As measured, undoped In2O3 (corundum (α), R-3c) has an optical gap of 3.7 eV. According to r²SCAN, substitutional Si on the In site in corundum-type In2O3 (1 in 12) has a calculated widest gap near the Fermi level of 1.545 eV and a calculated gap between filled and empty levels of 0.000 eV.

At the MS2 level, a (110) film of InN (about 11 Å thick) shows an ionization energy of 5.30 eV.

According to PET-OMat-S (machine-learned potential), substitutional Sn on the Bi site (site 2 of 3) in a sheet of In2SbBi (1 in 6) has a substitution energy of 0.18 eV.

According to GGA-PBEsol, the (10-10) surface plane of TaNbN2 (P-3m1) (10.1 Å film) has a work function of 3.29 eV.

According to GGA-PBEsol, a neutral vacancy on the Te sublattice (next to 4 Te and 2 Zr) in a sheet of ZrTe5 (36-atom cell, Zr-rich) (remark: doubtful: it includes the strain energy of another functional's geometry) has a formation energy of 1.28 eV.

At the DFT-LDA level, Hf2Ti2NbC3N2 (Imm2) shows a density of states within about 0.4 eV of the Fermi level of 0.313 states/eV per atom.

Experiment gives SnSe2 (trigonal, P-3m1) a density of 6.01 g/cm³. At the GGA-PBE level, SnSe2 (I-42d) shows a lattice constant a of 6.299 Å, a lattice constant c of 10.46 Å, a density of 4.426 g/cm³, a mean distance to the nearest neighbour of 2.576 Å and a shortest distance between two atoms of 2.576 Å.

According to optB86b-vdW, the (11-20) surface plane of layered LiCoO2 (R-3m) (4.2 Å film) (remark: doubtful: it includes the strain energy of another functional's geometry) has a surface energy of 2.49 J/m2.

According to GGA-PBE, the (11-20) surface plane of YInP2 (R-3m) (4.0 Å film) has a calculated smallest direct gap of 1.122 eV.

At the PW91 level, the (010) surface of CoAg2Cu (C2/m) (8.0 Å film) shows a work function of 4.05 eV.

According to BLYP, ZnCdCr4S8 (F-43m) has a largest spin moment on one atom of 3.032 μB.

At the DFT-LDA level, a neutral Li interstitial in SnSiGe2 (P3m1) (36-atom cell, from the pure elements) (remark: doubtful: it includes the strain energy of another functional's geometry) shows a formation energy of -0.34 eV.

According to HSE06@PBE, a sheet of BiSbTe3 (R3m) (3 layers) has a calculated band gap of 0.56 eV.

According to MACE-MPA-0 (machine-learned potential), a neutral vacancy on the Mg sublattice in Na2MgSn (P63/mmc) (under +1.5% of biaxial strain in the (0001) plane, 32-atom cell, from the pure elements) has a formation energy of 0.79 eV.

According to DFT-LDA, substitutional Si on the P site (site 2 of 4) in GaAl4P4As (Cm) (1 in 12) (remark: doubtful: it includes the strain energy of another functional's geometry) has a substitution energy of 2.62 eV.

At the r2SCAN+D3(BJ)-ATM level, a neutral vacancy on the S sublattice (next to 2 Nb and 1 Sn) in NbSnS4 (P2/m) (24-atom cell) shows a density of states within about 0.4 eV of the Fermi level of 0.306 states/eV per atom.

According to DFT-LDA, a 2D sheet of 3R-WS2 (R3m) (3 layers) (remark: doubtful) has an electron affinity of 4.17 eV.

At the GGA-PBEsol level, the (001) surface plane of MgCuAl2 (Cmcm) (14.1 Å film) shows a surface energy of 1.57 J/m2.

At the AM05 level, a neutral vacancy on the Sb sublattice in Na2Mn2AsSb (P4mm) (24-atom cell, from the pure elements) (remark: doubtful: it includes the strain energy of another functional's geometry) shows a formation energy of 2.91 eV.

At the GGA-PBEsol level, a (010) film of CrMnAs2 (about 12 Å thick (on the ordered crystal's own axes), with V for the outermost Cr) shows a mean distance to the nearest neighbour of 2.352 Å, a height between the outermost atoms of 11.30 Å and a distance from a replaced site to the nearest atom of the rest of the film of 2.325 Å.

According to GGA-PBEsol, Al2Ga2CO4 (Cc) has a density of 3.820 g/cm³, a mean distance to the nearest neighbour of 1.825 Å, a lattice constant a of 5.856 Å, a lattice constant b of 8.646 Å, a lattice constant c of 9.253 Å and a β of the conventional cell of 90.59 °.

At the GGA-PBEsol level, W2MoN3 (P-6m2) shows a bulk modulus of 388 GPa.

At the GGA-PBE level, the (001) surface plane of TaNb4N5 (I4/m) (6.5 Å film) (remark: doubtful) shows a density of states within about 0.2 eV of the Fermi level of 0.647 states/eV per atom.

According to GGA-PBE, the (11-20) surface plane of CdZn3O4 (P3m1) (6.7 Å film) has a surface energy of 0.70 J/m2.